First-principles data

Cl-covered Si(001)-2×1, strained by −3.0% in its plane, reaction H2(g) + Cl* → H* + HCl(g) (exchange with a surface group; the two bonds swap partners) at a surface Si atom, 2.22 nm² cell | ωB97M-V//r2SCAN+rVV10 with a CCSD(T) cluster correction (remark: not checked against measurements) | energy barrier measured from the adsorbed state 2.43 eV | TS energy vs. separated reactants 2.39 eV | reverse barrier height with respect to the products in their adsorbed state 1.87 eV
amorphous SiO₂ surface bearing 4.1 OH groups per nm², reaction O-H* + Hf(MeCp)2Me(OMe) → O-Hf(MeCp)2Me* + MeOH (Hf(MeCp)2Me(OMe) = methoxo(methyl)bis(methylcyclopentadienyl)hafnium), A = 1.45 nm² per cell | r2SCAN+rVV10 (remark: this method missed its lab check on barriers; one patch of a glass that a learned potential made; the reference surface relaxed to a lower form; the slab has a lower form) | reaction barrier from the adsorbed state 0.74 eV | apparent activation energy relative to the separated reactants -0.81 eV
bare CoSi₂(111) with the surface stacking sequence Si/Co/Si, reaction MoO2Cl2 → MoO2Cl* + Cl*, A = 1.10 nm² per cell | rev-vdW-DF2//r2SCAN+rVV10 (remark: r2SCAN+rVV10 missed its lab check on barriers; a higher saddle may lie on the way; other bonds change too; the adsorbed molecule has a nearly broken bond) | reaction barrier from the adsorbed state 0.22 eV
bare amorphous Al2O3, ligand transfer O* + SiF4 → O-SiF3* + F*, which hands F to a top Al atom (originally bonded to 3 O), 1.11 nm² cell | rev-vdW-DF2//r2SCAN+rVV10 (remark: not checked against measurements; one patch of a glass that a learned potential made; the saddle may be that of another motion) | energy barrier from the adsorbed state -0.02 eV | ETS relative to the separated reactants -1.83 eV | reverse reaction barrier 0.07 eV | Ea,overall (largest rise from any state to a later one) 0.00 eV
a-Si₃N₄ with 4.3 NH₂/nm² and 4.3 NH/nm², reaction Mo(MeCp)(CO)2(NO) → Mo(MeCp)(CO)(NO)* + CO (Mo(MeCp)(CO)2(NO) = dicarbonyl(methylcyclopentadienyl)(nitrosyl)molybdenum), A = 1.16 nm² per cell | ωB97M-V//r2SCAN+rVV10 (remark: r2SCAN+rVV10 missed its lab check on barriers; its edge-sharing tetrahedra may be unusually reactive; one patch of a glass that a learned potential made; the slab has a lower form) | reaction barrier from the adsorbed state 1.16 eV | apparent activation energy relative to the separated reactants 0.19 eV
hydrogen-passivated Si₀.₅Ge₀.₅(100)-(2×1) surface with a single H on every dimer atom, reaction Ge-H* + Ru(tmm)(CO)3 → Ge-Ru(CO)3(tmm·H)* (Ru(tmm)(CO)3 = tricarbonyl(trimethylenemethane)ruthenium), A = 1.22 nm² per cell | ωB97M-V//r2SCAN+rVV10 (remark: r2SCAN+rVV10 missed its lab check on barriers; from a constrained structure, not a true saddle; one random arrangement of the alloy) | reaction barrier from the adsorbed state 1.63 eV | apparent activation energy relative to the separated reactants 1.11 eV
amorphous HfO2 with 6.7 OH per nm², reaction C4H4N* + H2O → pyrrole + OH* at a full inhibitor layer of pyrrole (bound by pyrrole + OH* → C4H4N* + H2O; 3.3 per nm²), 1.19 nm² cell | optB88-vdW//r2SCAN+rVV10 (remark: r2SCAN+rVV10 missed its lab check on layers' densities and losses; a higher saddle may lie on the way; one patch of a glass that a learned potential made) | reaction barrier from the adsorbed state 0.69 eV | apparent activation energy relative to the separated reactants -0.32 eV
Ge(111), with one H on each top Ge atom, etch step (*Ge)3GeH + HF(g) + H2O(g) → (*Ge)2GeHF + *GeH + H2O(g) (HF breaking the Ge-Ge back bond, with H2O as the proton's relay), 1.25 nm² cell | HSE06-D3(BJ)//r2SCAN+rVV10 (remark: r2SCAN+rVV10 missed its lab check on barriers) | activation energy Ea with respect to the adsorbed reactant state 2.56 eV | ETS (relative to separated reactants) 1.92 eV | energy barrier for the back reaction from the adsorbed product complex 1.47 eV
clean Ru(0001) surface, etch step CH3Cl(g) → CH3 (on 3 Ru) + Cl (on 3 Ru) (CH3Cl breaking its C-Cl bond), surface area of 1.01 nm² per cell | r2SCAN+rVV10 (remark: not checked against measurements) | energy barrier from the adsorbed state 0.62 eV | ETS relative to the separated reactants -0.17 eV | reverse reaction barrier 2.72 eV | Ea,overall (largest rise from any state to a later one) 0.62 eV
4H-SiC(0001̄) with bilayer-height steps and H termination away from the reaction site, reaction CH3Cl(g) → CH3* + Cl* (dissociative adsorption; CH3 goes to the C atom and Cl to the Si atom) at an atom of a step's edge and a top atom bonded to it (bare Si and bare C), A = 2.62 nm² per surface cell | HSE06-D3(BJ)//r2SCAN+rVV10 (remark: r2SCAN+rVV10 missed its lab check on barriers) | energy barrier measured from the adsorbed state 1.07 eV | TS energy vs. separated reactants 0.40 eV | Ea,rev 4.60 eV | Ea,overall (largest energy increase from any state to a later one) 1.07 eV
bare Ge₀.₈₇₅Sn₀.₁₂₅(001)-2×1 surface, epitaxially strained to germanium (−1.9%), reaction Si2H6(g) → Si2H5* + H* (dissociative adsorption) at the two atoms of one dimer (bare Ge and bare Ge), A = 2.56 nm² per surface cell | HSE06-D3(BJ)//r2SCAN+rVV10 (remark: r2SCAN+rVV10 missed its lab check on barriers; one random arrangement of the alloy) | energy barrier measured from the adsorbed state 0.61 eV | TS energy vs. separated reactants -0.13 eV | Ea,rev 1.77 eV | Ea,overall (largest energy increase from any state to a later one) 0.61 eV